First-principles data

CuAu-I GaAlAs2, Si_As center, an ordered alloy by r2SCAN => Q_Bader(Si), q = 0 -1.25 e, Q_Bader(Si), q = -1 -1.28 e
GaP, Si_P center by r2SCAN => Q_Bader(Si), q = 0 -0.18 e, Q_Bader(Si), q = -1 -0.18 e
wurtzite AlN [P63mc], interstitial Si by r2SCAN (remark: the guest may have taken a host atom's site) => Q_Bader(Si), q = +4 3.13 e
InP (001) (clean, 2x4 mixed-dimer reconstruction), neutral Si atom on P's site, 2.77 nm² cell by r2SCAN+rVV10 (remark: a carrier lies partly on the slab's underside) => Bader charge of the Si atom (in the top atomic layer) -0.34 e, Bader charge of the Si atom (in the third atomic layer) -0.49 e, Bader charge of the Si atom (in the fifth atomic layer) -0.42 e, Bader charge of the Si atom (in the seventh atomic layer) -0.43 e
GeAsSe [Pnna, #52], Si_i center by r2SCAN+rVV10 (remark: the guest may have taken a host atom's site) => Q_Bader(Si), q = 0 0.71 e
zinc-blende AlP [F-43m, #216], Si_i center by r2SCAN (remark: this charge state isn't settled) => Q_Bader(Si), q = +2 0.23 e, Q_Bader(Si), q = +1 0.59 e, Q_Bader(Si), q = 0 0.54 e
Si on Ti's site in a stack of monoclinic HfO2(010) between TiN(001) electrodes, in the electrode's outer plane at interface 1, at a site bonded to 5 N + 1 O, 9.4×10¹³ per cm² by PBEsol (remark: one site in one model) => Bader partial charge of Si 2.98 e
pristine (11-20) facet of AlN, neutral Si atom on Al's site, 1.07 nm² cell by r2SCAN+rVV10 (remark: the reference has a trapped carrier, so it depends on that one's depth; charges from the smooth valence density) => Bader charge of the Si atom (in the top atomic layer) 2.26 e, Bader charge of the Si atom (in the second atomic layer) 3.04 e, Bader charge of the Si atom (in the third atomic layer) 3.03 e, Bader charge of the Si atom (in the fifth atomic layer) 3.04 e
tetragonal PbTiO3, Si_Ti center by r2SCAN => Q_Bader(Si), q = 0 3.28 e
CdI2-type HfS2, Si_Hf center by r2SCAN+rVV10 => Q_Bader(Si), q = +2 2.69 e, Q_Bader(Si), q = 0 2.43 e, Q_Bader(Si), q = -1 2.11 e, Q_Bader(Si), q = -2 1.90 e
α-cristobalite SiO2(101) with 4.9 × 10¹⁴ F atoms per cm², top Si atom (originally bonded to 3 O and 1 F) carrying 1 dmae (the surface has 1 F fewer; dmae = 2-dimethylaminoethoxide), 1.63 nm² cell by r2SCAN+rVV10 => q_Bader(Si) 3.33 e, sum of the Bader charges of the ligands -0.74 e, outward relaxation of the Si atom 0.17 Å, shortest Si-surface bond distance, d_min 1.65 Å, number of unbroken bonds between the Si atom and the surface 3
cubic SrTiO3 [Pm-3m, #221], Si_O center by r2SCAN (remark: the perfect host is probably unstable at 0 K) => Q_Bader(Si), q = +6 3.24 e, Q_Bader(Si), q = +4 1.93 e, Q_Bader(Si), q = +2 0.99 e
Te-I, Si_Te center by r2SCAN+rVV10 => Q_Bader(Si), q = 0 0.42 e, Q_Bader(Si), q = -2 0.38 e
In3AlAs4 [P-43m], interstitial Si, an ordered alloy by r2SCAN+rVV10 => Q_Bader(Si), q = +2 0.48 e, Q_Bader(Si), q = 0 0.33 e
HfZrO4 [P21, #4], Si_Hf center, an ordered alloy by r2SCAN => Q_Bader(Si), q = 0 3.28 e, Q_Bader(Si), q = -1 2.52 e, Q_Bader(Si), q = -2 1.89 e
beta-Ga2O3 [C2/m, #12], Si_O center, on the 4i site with 3 Ga neighbours at a mean 1.87 Å by r2SCAN => Q_Bader(Si), q = +4 3.28 e, Q_Bader(Si), q = +2 1.93 e, Q_Bader(Si), q = 0 0.64 e
alpha-GeTe, Si_i center by r2SCAN+rVV10 (remark: this charge state isn't settled) => Q_Bader(Si), q = +4 0.77 e, Q_Bader(Si), q = +1 0.37 e, Q_Bader(Si), q = -1 0.31 e, Q_Bader(Si), q = -2 0.26 e
tetragonal ZrO2, Si_O center by r2SCAN (remark: this charge state isn't settled) => Q_Bader(Si), q = +6 3.32 e, Q_Bader(Si), q = +4 2.02 e, Q_Bader(Si), q = -2 -1.22 e, Q_Bader(Si), q = -3 -1.26 e, Q_Bader(Si), q = -4 -1.30 e
β-Si3N4(0001) with F and NH coverages of 6.0 and 6.0 nm⁻², respectively, top Si atom (originally bonded to 3 N and 1 F) carrying 1 OCH3 (the surface has 1 F fewer), 1.50 nm² cell by r2SCAN+rVV10 => q_Bader(Si) 3.25 e, sum of the Bader charges of the ligands -0.84 e, outward relaxation of the Si atom 0.04 Å, shortest Si-surface bond distance, d_min 1.70 Å, number of unbroken bonds between the Si atom and the surface 3
B-Ta2O5 [C2/c, #15], Si_O center, on the 4e site with 2 Ta neighbours at a mean 1.91 Å by r2SCAN (remark: this charge state isn't settled) => Q_Bader(Si), q = -2 0.86 e
HfO2 [Pca21, #29], Si_Hf center by r2SCAN => Q_Bader(Si), q = 0 3.28 e, Q_Bader(Si), q = -1 2.50 e, Q_Bader(Si), q = -2 1.83 e
Mo-site Si in the Mo(110)/a-Al2O3/Mo(110) junction enriched in O by 6.2 atoms/nm², in the electrode's outer plane at interface 1, at a site bonded to 6 Mo + 3 O, 8.9×10¹³ per cm² by PBEsol (remark: one site in one model) => Bader partial charge of Si -0.22 e
InAl7N8 [Cm, #8], Si_i center, an ordered alloy by r2SCAN (remark: this charge state isn't settled) => Q_Bader(Si), q = 0 -0.05 e
GaAl7N8 [Cm], Si on Ga's site, an ordered alloy by r2SCAN => Q_Bader(Si), q = +1 3.16 e
3R-MoS2 [R3m], Si on Mo's site by r2SCAN+rVV10 => Q_Bader(Si), q = 0 2.38 e, Q_Bader(Si), q = -1 2.27 e, Q_Bader(Si), q = -2 2.29 e
B-Nb2O5, Si_Nb center by r2SCAN => Q_Bader(Si), q = +3 3.32 e, Q_Bader(Si), q = -1 3.32 e
ScAl7N8 [Cm], interstitial Si, an ordered alloy by r2SCAN (remark: the guest may have taken a host atom's site; this charge state isn't settled) => Q_Bader(Si), q = +4 3.13 e, Q_Bader(Si), q = +3 3.13 e
clean InN(11-20), reaction Si (adatom) + In (top layer) → Si (top layer) + In (adatom) (incorporation of an adatom), 1.40 nm² cell by r2SCAN+rVV10 => Bader charge of the Si atom (as an adatom) 2.14 e
cristobalite-like GeSe2 [I-42d, #122], Si_Ge center by r2SCAN+rVV10 => Q_Bader(Si), q = 0 2.24 e
h-BN [P63/mmc], Si on N's site by r2SCAN+rVV10 => Q_Bader(Si), q = +3 2.15 e, Q_Bader(Si), q = +1 2.39 e, Q_Bader(Si), q = -1 1.69 e
pristine (110) facet of GaP, reaction Si (adatom) + Ga (top layer) → Si (top layer) + Ga (adatom) (incorporation of an adatom), 1.25 nm² cell by r2SCAN+rVV10 (remark: charges from the smooth valence density) => Bader charge of the Si atom (as an adatom) 0.35 e, Bader charge of the Si atom (in the top layer) 1.17 e
GaAs, Si_Ga center by r2SCAN => Q_Bader(Si), q = +1 1.14 e